Compound	System	Method	Remark	q (stable for all EF in the 4H-SiC gap) [e]
carbon in place of silicon close to where SiO2 meets the polar surfaces of the 4H polytype of SiC	1.3 Å into the amorphous SiO2 from interface 1, the Si face, (0001), of 4H-SiC against SiO2, at a site bonded to 4 O	hybrid DFT (HSE06)	one site in one model; shallow levels aren't counted	0.00